Calculated properties

| crystal | space group | method | result | expt. |
|---|---|---|---|---|
| RbLaZnBr6 | P-31c | r2SCAN+rVV10 shifted to the HSE06 gap | photon energy at which the direct absorption coefficient reaches 1 μm⁻¹ 4.80 eV; calculated absorption onset energy minus bandgap 0.05 eV; photon energy at which the direct absorption coefficient reaches 10 μm⁻¹ 5.02 eV; 589 nm absorption coefficient due to k-conserving transitions 0.00 per μm; ideal solar cell efficiency for a 0.5 μm thick absorber with direct absorption only 0.0 % | - |
| InPS$_{4}$ | P$\bar{1}$ | r2SCAN+rVV10 | energy separation ΔE to the next valence band 0.04 eV | - |
| C$_{24}$H$_{16}$HgMn$_{2}$N$_{4}$S$_{6}$Sb$_{2}$ | P$\bar{1}$ | r2SCAN+rVV10 | electron effective mass m* 5.80 m₀ | - |
| Pt$_{3}$Cu$_{4}$ | Imm2 | r²SCAN | density of states at the Fermi level 0.58 per eV per atom | - |
| Pt3In7 | Im-3m | r²SCAN | mean Bader atomic volume of platinum 23.7 Å3; mean Bader atomic volume of indium 20.5 Å3 | - |
| TiCo$_{4}$Al | F$\bar{4}$3m | r²SCAN | ⟨q$_{Bader}$⟩(Ti) 1.40 e; ⟨q$_{Bader}$⟩(Co) -0.66 e; ⟨q$_{Bader}$⟩(Al) 1.23 e | - |
| YIn(BO$_{3}$)$_{2}$ | R$\bar{3}$ | r²SCAN | calculated electronic band gap 4.69 eV | - |
| monoclinic dibarium titanate | - | r²SCAN | shear modulus 31.7 GPa; elastic modulus (E) 82.5 GPa; transverse contraction ratio 0.30; density ρ 5.16 g/cm^3; hydrostatic bulk modulus 69.3 GPa; A^U 0.34 | density 5.3 g/cm³ (pycnometric) |
| Tm6Ni2Sn | Immm | r²SCAN | K$_{0}$ 66 GPa | - |
| Mn2Co2NiIrAl2 | P-4m2 | r²SCAN | normalized volume derivative of the magnetic moment, (V/M)(dM/dV) 0.51; hydrostatic bulk modulus 191 GPa | - |
| Cu3Sc2(SeO3)6 | P21/c | r²SCAN | spacing between the uppermost valence band and the next one of like spin 0.00 eV | - |
| K$_{2}$HoScS$_{4}$ | P2/m | r2SCAN shifted to the HSE06 gap | refractive index n for 589 nm light polarised normal to (001) 2.21; RI at 589 nm (along b) 2.37; n (E ∥ a, λ = 589 nm) 2.37 | - |
| Nb$_{2}$VSb | Ama2 | r²SCAN | mean Bader atomic volume of niobium 16.6 Å3; mean Bader atomic volume of vanadium 12.8 Å3; mean Bader atomic volume of antimony 23.1 Å3 | - |
| Sc$_{5}$Ru$_{4}$Hg | P4/mmm | r²SCAN | intensity reflection coefficient at 450 nm 40 %; intensity reflection coefficient at 550 nm 44 %; intensity reflection coefficient at 633 nm 41 %; intensity reflection coefficient at 650 nm 40 % | - |
| Mo(PO$_{4}$)F | C2/m | HSE06 | calculated electronic band gap 2.01 eV | - |
| LaCuGa11 | C2/m | r²SCAN | partial DOS of La 5d states at E$_{F}$ per eV and La atom 0.57; partial DOS of La 4f states at E$_{F}$ per eV and La atom 0.20; partial DOS of Cu 3d states at E$_{F}$ per eV and Cu atom 0.11; partial DOS of Ga 4s states at E$_{F}$ per eV and Ga atom 0.11; partial DOS of Ga 4p states at E$_{F}$ per eV and Ga atom 0.25 | - |